Simulation summary

Task: estimate the r2SCAN result for Ga₉Fe₄Y₁₁ [Cmmm, #65].
Answer: N(E_F) 0.45 per eV per atom

Q: What does r2SCAN+U give for Nb₄FeMnO₁₂ [P2₁, #4]?
A: The stiffness coefficient c46 is -7.2 GPa.

Task: estimate the r2SCAN result for Ca2SiS4 [Ama2].
Answer: E_f -1.7 eV per atom

Q: What does r2SCAN give for BiSc₆P₂Te₃ [C2/m, #12]?
A: The average volume per atom is 23 Å³/atom.

Task: estimate the r2SCAN result for AuPtF₆ [P1̄, #2].
Answer: total magnetic moment per atom 0.0 μ_B/atom

Q: What does r2SCAN+rVV10 give for HfLi₂Cs₂Po₄ [C222, #21]?
A: The average Bader volume of Cs is 41.4 Å^3, the average Bader volume of Li is 4.2 Å^3, the average Bader volume of Hf is 19.0 Å^3 and the average Bader volume of Po is 60.6 Å^3.

Q: What does r2SCAN give for MnCr₅ [Cmmm, #65]?
A: The d ln μ/d ln V of the magnetic moment μ is 1.69 and the bulk modulus (K) is 70.7 GPa.

Task: estimate the HSE06 result for CdCa₃Br₈ [R3̄m, #166].
Answer: calculated direct band gap 4.28 eV and calculated E_gap with SO coupling 4.20 eV

Q: What does r2SCAN give for VTiP [Pnma, #62]?
A: The ε_2^inter(0.5 eV) is 74, the ε_2^inter(0.75 eV) is 51, the ε_2^inter(1 eV) is 37, the ε_2^inter(1.25 eV) is 32, the ε_2^inter(1.5 eV) is 29 and the ε_2^inter(2 eV) is 24.

Task: estimate the r2SCAN result for NiTi₂Ge₂ [C2/m, #12].
Answer: volume magnetization μ_0M 0.022 T and electron spin polarisation at ε_F 17 %

Q: What does r2SCAN give for Sr4PtAg [P4/mmm]?
A: The T_lum (film thickness 10 nm) is 54 %, the bandwidth of hyperbolic dispersion is 0.00 eV and the mean ε2 over 800–2500 nm (interband only, no Drude term) is 24.

Q: What does r2SCAN give for AgNi2Se3 [P-3m1]?
A: The mean net atomic charge of Ag from Bader analysis is 0.30 e, the mean net atomic charge of Ni from Bader analysis is 0.39 e and the mean net atomic charge of Se from Bader analysis is -0.36 e.

Task: estimate the r2SCAN result for GaFe₆Ge [P4/mmm, #123].
Answer: unscreened plasma energy of the conduction electrons 4.28 eV, lowest of the three principal unscreened plasma energies 4.21 eV, energy of the lowest plasmon mode 18.58 eV, −Re(ε)/Im(ε) at a wavelength of 633 nm 0.44, total solar absorptance of an opaque surface 37 % and T_lum (film thickness 10 nm) 21 %

Task: estimate the r2SCAN shifted to the HSE06 gap result for GaInLa₂O₆ [P2₁/c, #14].
Answer: direct absorption onset at α = 1 μm⁻¹ 5.11 eV, calculated absorption edge offset above E_g 0.22 eV, direct absorption onset at α = 10 μm⁻¹ 5.56 eV, linear absorption coefficient (direct transitions, 589 nm) 0.00 per μm and photovoltaic efficiency limit of a 0.5 μm film from direct optical transitions 0.0 %

Q: What does HSE06 give for VTl₂Br₅ [Cmcm, #63]?
A: The calculated direct band gap is 2.25 eV and the calculated E_gap with SO coupling is 2.18 eV.

Task: estimate the r2SCAN result for Ni₉TaGe₂ [P4/mmm, #123].
Answer: intensity reflection coefficient at 450 nm 53 %, intensity reflection coefficient at 550 nm 59 %, intensity reflection coefficient at 633 nm 63 % and intensity reflection coefficient at 650 nm 65 %

Task: estimate the r2SCAN+rVV10 result for RbK3S2 [P-4m2].
Answer: splitting of the top two valence bands 0.00 eV

Q: What does r2SCAN give for Zn₅MoHf₆ [Cmmm, #65]?
A: The mean net atomic charge of Hf from Bader analysis is 1.15 e, the mean net atomic charge of Mo from Bader analysis is -1.47 e and the mean net atomic charge of Zn from Bader analysis is -1.09 e.

Q: What does r2SCAN+rVV10 give for RhFr₄O₄ [C2/m, #12]?
A: The maximum sphere-projected spin moment is 1.32 μ_B.

Q: What does r2SCAN+rVV10 give for Sn₄Rb₃Br₁₂ [Im3̄, #204]?
A: The Rb 4p orbital occupancy per atom is 6.0, the centre of gravity of the occupied Rb 4p states with respect to the Fermi energy is -10.83 eV, the Sn 5s orbital occupancy per atom is 1.8, the centre of gravity of the occupied Sn 5s states with respect to the Fermi energy is -5.70 eV, the Sn 5p orbital occupancy per atom is 1.6 and the Br 4p orbital occupancy per atom is 5.4.

Q: What does r2SCAN+rVV10 give for GaInCu₂Te₂Se₂ [C2, #5]?
A: The electron effective mass m* is 0.07 m₀.

Task: estimate the r2SCAN+SOC result for AcZn2PN4 [I-42m].
Answer: r2SCAN band gap with spin-orbit coupling 1.84 eV

Q: What does r2SCAN give for AmBa₄O₅ [I4, #79]?
A: The Ba 5p orbital occupancy per atom is 5.8, the centre of gravity of the occupied Ba 5p states with respect to the Fermi energy is -13.71 eV, the Am 6d orbital occupancy per atom is 1.1, the centre of gravity of the occupied Am 6d states with respect to the Fermi energy is -4.02 eV, the Am 5f orbital occupancy per atom is 6.7 and the centre of gravity of the occupied Am 5f states with respect to the Fermi energy is -0.34 eV.

Q: What does r2SCAN give for SnInBa [P6₃/mmc, #194]?
A: The unscreened plasma energy of the conduction electrons is 1.63 eV, the energy of the lowest plasmon mode is 10.53 eV, the total solar absorptance of an opaque surface is 48 %, the T_lum (film thickness 10 nm) is 21 %, the bandwidth of hyperbolic dispersion is 0.00 eV and the mean ε2 over 800–2500 nm (interband only, no Drude term) is 19.